First-principles data

| Crystal | Space group | Case | Method | Calculated band gap E_g [eV] |
|---|---|---|---|---|
| lithium hexafluorohafnate | P-31m | at p = 3 GPa | HISS+SOC | 11.09 |
| Ag4SiGeS6 | Cm | - | DFT-PBEsol | 0.61 |
| Pt2 S6 Zr1 | C2/m | -1.5% strain applied along the [010] axis | HSE06+D3 | 1.87 |
| TaZnAl2 | I-4m2 | - | HSE12s | 0.00 |
| K2UO4 | I4/mmm | +3% biaxial strain in the (100) plane, other dimensions held | DSH | 6.23 |
| Ag2 Hg1 Pb1 S2 Te2 | C2 | +2% uniaxial deformation along [010], cell otherwise fixed | DFT-PBEsol | 0.00 |
| In6AlAs2Sb5 | Cm | - | DFT-PBEsol | 0.00 |
| C2 O1 Ti6 | P4_2/mnm | - | DFT-HSE06 | 0.00 |
| BaSrCd4O6 | C2/m | on the lattice of BaSrCa4O6 | evGW0@PBEsol | 1.64 |
| Pd4 Rh1 Zn5 | P4/mmm | +3% strain applied along the [001] axis | HSE12s | 0.00 |
| Ge1 Ta8 | I4/mmm | in the Ta8In lattice | r²SCAN+SOC | 0.00 |
| Co8 Ru1 | I4/mmm | - | DFT-HSE06 | 0.00 |
| Al2 Cd3 O6 | R3m | in the Mg3Al2O6 lattice | DFT-HSE06 | 1.92 |
| Ca1 Ir1 La2 O6 | R-3 | in the CaLa2CoO6 lattice | DFT-r2SCAN | 0.00 |
| kesterite copper zinc tin sulfide | - | at p = 8 GPa | DFT-HSE06 | 1.72 |
| germyl chloride | Cmc2_1 | at p = 1 GPa | DD-r²SCANH | 7.63 |
| Fe1 In1 Y1 | C2/m | at p = 6 GPa | PBEsol+DMFT | 0.00 |
| Fe4 Re1 V1 | F-43m | (001) in-plane biaxial strain of +1% | DFT-PBEsol | 0.00 |
| Ge1 S3 Sr1 | Pm-3m | - | DFT-PBEsol | 0.00 |
| Al1 O8 Rb1 Se2 | P-3m1 | - | DFT-r2SCAN | 3.78 |
| Ni1 Ru5 W2 | Amm2 | - | HSE12 | 0.00 |
| C3 Ga4 | R-3m | - | DFT-HSE06 | 1.10 |
| U4B3C5 | Pmm2 | +3.6% uniaxial strain along [100] | DFT-HSE06 | 0.00 |
| Mo3WO12 | Cm | +3% biaxial strain in the (001) plane, other dimensions held | GW (G0W0 from HSE06) | 4.07 |